| formula | symmetry | case | theory | remark | result |
|---|---|---|---|---|---|
| V₆AlGe | #200 | - | HSE06 hybrid DFT | - | D(E) averaged from about 0.4 eV below to about 0.4 eV above EF 0.774 states/eV per atom; spin polarisation near the Fermi level -39.45 %; maximum local spin moment 0.375 μB |
| ZrPd₃Ge₃Si | #6 | neutral germanium monovacancy (next to 4 Ge, 5 Pd and 1 Zr), 32-atom cell | DFT (PBEsol) | - | D(E) averaged from about 0.4 eV below to about 0.4 eV above EF 0.493 states/eV per atom |
| MgV2Ga4 | I4/mmm | Mo substituting for V, 1 in 8 | r2SCAN meta-GGA | doubtful: the cells may be in different spin or electronic states, so their differences needn't come from the stated change | D(E) averaged from about 0.4 eV below to about 0.4 eV above EF 0.246 states/eV per atom |
| Cr₃WMo₂C₆ | #156 | neutral molybdenum monovacancy (site 1 of 2), 48-atom cell | rev-vdW-DF2 | - | D(E) averaged from about 0.4 eV below to about 0.4 eV above EF 0.339 states/eV per atom |
| C11b Cr₂Al | - | - | HSE06 hybrid DFT | - | D(E) averaged from about 0.4 eV below to about 0.4 eV above EF 0.487 states/eV per atom |
| V₉Se₈ | #1 | sulfur dopant on a selenium site (site 2 of 8), 1 in 16 | HSE06 hybrid DFT | - | D(E) averaged from about 0.4 eV below to about 0.4 eV above EF 0.324 states/eV per atom |
| Ti₂Ir₂NiCuGa₂ | #115 | - | r2SCAN+SOC | - | D(E) averaged from about 0.4 eV below to about 0.4 eV above EF 0.687 states/eV per atom |
| TiTaC2 | P4/mmm | - | r2SCAN meta-GGA | doubtful | D(E) averaged from about 0.4 eV below to about 0.4 eV above EF 0.249 states/eV per atom |
| BaCa2Mg | C2/m | Cs substituting for Ba, 1 in 8 | HSE06 hybrid DFT | - | D(E) averaged from about 0.4 eV below to about 0.4 eV above EF 0.926 states/eV per atom |
| Sr₃La₃ScSe₈ | #166 | neutral selenium monovacancy (6-fold site), 30-atom cell | r2SCAN meta-GGA | - | D(E) averaged from about 0.4 eV below to about 0.4 eV above EF 0.422 states/eV per atom |
| Nb₂Mn₃Ge | #166 | tantalum dopant on a niobium site, 25% Ta | HSE06 hybrid DFT | - | D(E) averaged from about 0.4 eV below to about 0.4 eV above EF 0.551 states/eV per atom; spin polarisation near the Fermi level 12.98 %; cell spin magnetic moment 19.91 μB; maximum local spin moment 3.975 μB |
| LaSnSe | #139 | neutral selenium self-interstitial, 30-atom cell | r2SCAN meta-GGA | - | D(E) averaged from about 0.4 eV below to about 0.4 eV above EF 0.250 states/eV per atom |